Simulation summary

r2SCAN predicts that BiPd2Sb in P-6m2, hexagonal has a spectral width of the indefinite-permittivity range of 0.00 eV and a mean imaginary part of the interband dielectric function from 800 to 2500 nm of 42.
r2SCAN gives Cu3YLa in Cmcm, orthorhombic a spectral width of the indefinite-permittivity range of 0.00 eV and a mean imaginary part of the interband dielectric function from 800 to 2500 nm of 52.
r2SCAN predicts that Mg3CuGa2 in Ibam has a spectral width of the indefinite-permittivity range of 0.00 eV and a mean imaginary part of the interband dielectric function from 800 to 2500 nm of 34.
r2SCAN gives Ag3Ti in P4/nmm, tetragonal a spectral width of the indefinite-permittivity range of 0.00 eV and a mean imaginary part of the interband dielectric function from 800 to 2500 nm of 41.
r2SCAN gives Bi2Nb3S6 in P63/mcm a spectral width of the indefinite-permittivity range of 0.00 eV and a mean imaginary part of the interband dielectric function from 800 to 2500 nm of 6.4.
r2SCAN predicts that AlCuHf in P-6m2, hexagonal has a spectral width of the indefinite-permittivity range of 0.00 eV and a mean imaginary part of the interband dielectric function from 800 to 2500 nm of 24.
r2SCAN gives Sc6MgTe2 in P-62m a spectral width of the indefinite-permittivity range of 0.00 eV and a mean imaginary part of the interband dielectric function from 800 to 2500 nm of 28.
r2SCAN predicts that Ag6YCa in C2/m, monoclinic has a spectral width of the indefinite-permittivity range of 0.00 eV and a mean imaginary part of the interband dielectric function from 800 to 2500 nm of 36.
r2SCAN predicts that Nb2Ta2Ti in C2/m, monoclinic has a spectral width of the indefinite-permittivity range of 0.00 eV and a mean imaginary part of the interband dielectric function from 800 to 2500 nm of 47.
r2SCAN gives Ca2YAg2Al7 in R-3m a spectral width of the indefinite-permittivity range of 0.00 eV and a mean imaginary part of the interband dielectric function from 800 to 2500 nm of 34.
r2SCAN gives SnRh5B2 in Immm, orthorhombic a spectral width of the indefinite-permittivity range of 0.00 eV and a mean imaginary part of the interband dielectric function from 800 to 2500 nm of 48.
r2SCAN predicts that Ga4Pt2MgCa in Amm2, orthorhombic has a spectral width of the indefinite-permittivity range of 0.00 eV and a mean imaginary part of the interband dielectric function from 800 to 2500 nm of 35.
r2SCAN gives Al8SrBa3 in R3m, rhombohedral a spectral width of the indefinite-permittivity range of 0.00 eV and a mean imaginary part of the interband dielectric function from 800 to 2500 nm of 38.
r2SCAN gives Ga3Cu2 in C2/c, monoclinic a spectral width of the indefinite-permittivity range of 0.00 eV and a mean imaginary part of the interband dielectric function from 800 to 2500 nm of 60.
r2SCAN gives Pt2Rh3Ru4 in C2/m, monoclinic a spectral width of the indefinite-permittivity range of 0.00 eV and a mean imaginary part of the interband dielectric function from 800 to 2500 nm of 113.
r2SCAN gives CdCuLa2As2O2 in P-4m2, tetragonal a spectral width of the indefinite-permittivity range of 0.51 eV and a mean imaginary part of the interband dielectric function from 800 to 2500 nm of 5.3.
r2SCAN gives Pt2HoSi2 in P4/nmm, tetragonal a spectral width of the indefinite-permittivity range of 0.00 eV and a mean imaginary part of the interband dielectric function from 800 to 2500 nm of 21.
r2SCAN gives YPt3Ga2 in P6/mmm a spectral width of the indefinite-permittivity range of 0.00 eV and a mean imaginary part of the interband dielectric function from 800 to 2500 nm of 25.
r2SCAN gives RhMgLa3 in C2/m, monoclinic a spectral width of the indefinite-permittivity range of 0.00 eV and a mean imaginary part of the interband dielectric function from 800 to 2500 nm of 42.
r2SCAN gives AgHf2Mg in P4mm, tetragonal a spectral width of the indefinite-permittivity range of 0.00 eV and a mean imaginary part of the interband dielectric function from 800 to 2500 nm of 31.
r2SCAN predicts that Cu5Sn in Cmmm has a spectral width of the indefinite-permittivity range of 0.00 eV and a mean imaginary part of the interband dielectric function from 800 to 2500 nm of 20.
r2SCAN gives Ta3SbS8 in P6_3mc, hexagonal a spectral width of the indefinite-permittivity range of 0.76 eV and a mean imaginary part of the interband dielectric function from 800 to 2500 nm of 6.6.
r2SCAN gives InAgPdBa in R3m, rhombohedral a spectral width of the indefinite-permittivity range of 0.00 eV and a mean imaginary part of the interband dielectric function from 800 to 2500 nm of 21.
r2SCAN gives In5Y4Sr in P4/mmm, tetragonal a spectral width of the indefinite-permittivity range of 0.00 eV and a mean imaginary part of the interband dielectric function from 800 to 2500 nm of 33.
r2SCAN predicts that Au2YSr in P4/mmm, tetragonal has a spectral width of the indefinite-permittivity range of 0.00 eV and a mean imaginary part of the interband dielectric function from 800 to 2500 nm of 23.
r2SCAN gives IrCo2 in P6/mmm, hexagonal a spectral width of the indefinite-permittivity range of 0.00 eV and a mean imaginary part of the interband dielectric function from 800 to 2500 nm of 42.
r2SCAN predicts that Zn3MgBa in P4_2/mmc, tetragonal has a spectral width of the indefinite-permittivity range of 0.00 eV and a mean imaginary part of the interband dielectric function from 800 to 2500 nm of 32.
r2SCAN gives LaMg4Ni2 in P42/mnm a spectral width of the indefinite-permittivity range of 0.00 eV and a mean imaginary part of the interband dielectric function from 800 to 2500 nm of 51.
r2SCAN predicts that RuNb7 in I4/mmm, tetragonal has a spectral width of the indefinite-permittivity range of 0.00 eV and a mean imaginary part of the interband dielectric function from 800 to 2500 nm of 55.
r2SCAN predicts that Hf3Fe2Zn3 in P-62m has a spectral width of the indefinite-permittivity range of 0.00 eV and a mean imaginary part of the interband dielectric function from 800 to 2500 nm of 44.
r2SCAN predicts that La2IrZn in P21/m has a spectral width of the indefinite-permittivity range of 0.00 eV and a mean imaginary part of the interband dielectric function from 800 to 2500 nm of 38.
r2SCAN gives AuPd3Y2Si4 in P-4m2, tetragonal a spectral width of the indefinite-permittivity range of 0.00 eV and a mean imaginary part of the interband dielectric function from 800 to 2500 nm of 24.